DFT results

GGA-PBEsol run on AlHf (space group Cmcm, orthorhombic), randomly placed Al atoms on Hf sites, 6.2 per 100 lattice sites, or 12% of the Hf sites finished: minimum interatomic distance r_min for Hf-Hf pairs = 2.98 Å, minimum Hf–Al nearest-neighbor distance = 2.77 Å, minimum interatomic distance r_min for Al-Al pairs = 2.56 Å